First-principles data

β-Si3N4(0001) with 6.0 NH2 and 6.0 NH per nm², N atom (in Cl3H5HfN3Ti; bonded to H, Ti and Hf) of the adsorbed product of the step Hf-N-H* + TiCl4 → Hf-N-TiCl3* + HCl (earlier: HfCl4 binds at N-H and loses Cl as HCl, then NH3 replaces the grafted group's Cl with NH2, releasing HCl (three times)), coverage 0.67 per nm² by PBEsol ΔSCF on r2SCAN+rVV10 geometries (remark: not checked against measurements; the product may have lower forms) => N 1s core-level shift with respect to N bound to 3 H atoms in gaseous NH3 -5.33 eV
Si–Ge bond cleavage in Si(SiH3)2(OH)-GeH3 (a cluster model of SiGe) by HF2⁻ in aqueous solution, associative attack at 1 molar etchant, with 3 more water molecules included explicitly by LC-ωPBE-D3(BJ)/SMD//B3LYP-D4 (remark: this method missed its lab check; no saddle was found, so a constrained structure stands in for it; in ωB97M-V/SMD it lies below a neighboring minimum, so is no barrier from that side) => Gibbs free energy change ΔG on going from the separated reactants to the second TS (Si–Ge scission) at 25 °C 54.1 kJ mol⁻¹